Computed values

Calculations on the band of the rock of CH3 bonded to C (mixed with the rock of CH3 bonded to N; one mode per cell) at the reacting site after the step (O)2Hf(NEtMe)2* + H2O → (O)2Hf(NEtMe)(OH)* + HNEtMe (earlier: Hf(NEtMe)4 binds at O-H and loses NEtMe as HNEtMe, then the grafted group loses NEtMe as HNEtMe to another O-H) on amorphous SiO$_{2}$ with a surface OH density of 4.1 nm⁻² (1.5 nm² cell) with rev-vdW-DF2 (remark: not checked against measurements; one small patch, and a learned potential made the glass; the product may have lower forms) yield an infrared intensity (per cell, field normal to the surface) of 1.4 km/mol.